DFT results

crystal & space group & method & result \\
\hline
CeMnON & Pmc21 & r²SCAN & number of electrons in occupied 2p states per O atom 4.9; band center ε_2p − E$_{VBM}$ of occupied O states -5.52 eV; number of electrons in occupied 2p states per N atom 4.2; band center ε_2p − E$_{VBM}$ of occupied N states -3.80 eV \\
K$_{4}$Cu$_{3}$CdF$_{12}$ & Im-3m, #229 & r2SCAN+U & V$_{zz}$(K) 1.44 ×10²¹ V/m²; η of the EFG at K 0.01; K quadrupolar coupling magnitude 2.10 MHz; highest ν$_{NQR}$(K) 1.05 MHz; V$_{zz}$(Cu) 32.5 ×10²¹ V/m²; η of the EFG at Cu 0.05 \\
Ba$_{2}$Pd$_{5}$Zn$_{12}$ & R-3m, #166 & r²SCAN & C$_{abs}$/V of a small sphere in water (400–700 nm) 23 μm²/μm³; C$_{abs}$/V of a small sphere in water (700–1350 nm) 3.8 μm²/μm³ \\
TiTaFe$_{2}$ & P4/mmm, #123 & r²SCAN & unsigned on-site spin magnetic moment (Ti, w/ SOC) 0.68 Bohr magnetons; unsigned on-site spin magnetic moment (Ta, w/ SOC) 0.38 Bohr magnetons; unsigned on-site spin magnetic moment (Fe, w/ SOC) 1.44 Bohr magnetons; net spin magnetic moment including spin–orbit interaction 1.08 μB per formula unit \\
Li6MoN4 & P42/nmc & r²SCAN & splitting of the top two valence bands 0.24 eV \\
AlSiCN & P3m1, #156 & r²SCAN & bandgap pressure coefficient α$_{P}$ -0.7 meV/GPa; calculated ∂E$_{g}$/∂(ln V) 0.15 eV; calculated derivative of the smallest direct gap with respect to ln V -8.87 eV; bulk modulus 217 GPa \\
FePaF6 & Immm & HSE & calculated direct band gap 3.62 eV \\
CsK$_{2}$Cu$_{3}$P$_{2}$ & R-3m, #166 & HSE & calculated band gap 1.9 eV \\
Rb$_{2}$HfI$_{5}$Br & I4mm, #107 & r2SCAN+rVV10 & splitting of the top two valence bands 0.00 eV \\
LaScMgSn$_{2}$ & I-4m2, #119 & r²SCAN & D(E$_{F}$) 0.37 per eV per atom \\
KCeAuS$_{3}$ & Cmcm, #63 & r2SCAN+rVV10 & splitting of the top two valence bands 0.03 eV \\
K$_{2}$PaCl$_{4}$F$_{2}$ & C2/m, #12 & r2SCAN+rVV10 & average volume per atom 25 Å3/atom \\
C10H8CdCl2N2 & C2/c & r2SCAN+rVV10 & V$_{zz}$(Cl) -6.42 ×10²¹ V/m²; η of the EFG at Cl 0.69; Cl quadrupolar coupling magnitude 12.7 MHz; highest ν$_{NQR}$(Cl) 6.82 MHz \\
Ca$_{2}$Rh$_{2}$Zn & C2/c, #15 & r²SCAN & elastic tensor component C$_{11}$ 125 GPa; elastic tensor component C$_{12}$ 53.0 GPa; elastic tensor component C$_{13}$ 73.8 GPa; elastic tensor component C$_{22}$ 105 GPa; elastic tensor component C$_{23}$ 45.1 GPa; elastic tensor component C$_{33}$ 113 GPa \\
Pt$_{5}$CdGe & P4/mmm, #123 & r²SCAN & ρλ along the worst axis 10.4 ×10⁻¹⁶ Ω m² \\
Cs$_{3}$TlCa$_{2}$Cl$_{9}$ & P-3m1, #164 & HSE & calculated band gap 0.9 eV \\
Cr4Mn & I4/m & r²SCAN & intraband plasma frequency 2.45 eV; root mean square (RMS) electron velocity on the Fermi surface 2.27 ×10⁵ m/s; λ × ρ$_{0}$ 20.6 ×10⁻¹⁶ Ω m²; lowest free-carrier plasma energy 2.42 eV; largest principal plasma frequency 2.51 eV; resistivity scaling figure of merit ρλ for the best axis 20.3 ×10⁻¹⁶ Ω m² \\
orthorhombic Li₇AuN₂ & Cmmm & HSE & calculated band gap 0.3 eV \\
Fe$_{5}$Co$_{4}$Ge & C2/m, #12 & r²SCAN & enthalpy of formation -0.2 eV/atom \\
NaInPaBr$_{6}$ & P-31c, #163 & r2SCAN+rVV10 & m$_{e}$* (∥ ab) 18 m₀; effective electron mass in the c direction 30 m₀ \\
TlRuBrCl6 & P1 & r2SCAN+rVV10 & electron effective mass along [1−10] 3.3 m₀; effective electron mass at 22° to the [11−1] direction 33 m₀ \\
Y2PtTe & R-3m & r2SCAN+rVV10 & total DOS at the Fermi energy calculated with SOC 0.50 per eV per atom \\
Gd$_{4}$Hf$_{3}$O$_{12}$ & P-1, #2 & r²SCAN & m$_{e}$* 2.10 m₀ \\
La3ScAl2O9 & P-3m1 & r2SCAN shifted to the HSE06 gap & n(0) 2.09; clamped-ion dielectric permittivity ε(∞) 4.36; n(589 nm) 2.13; long-wavelength Δn 0.004; 589 nm birefringence 0.004; constringence 36 \\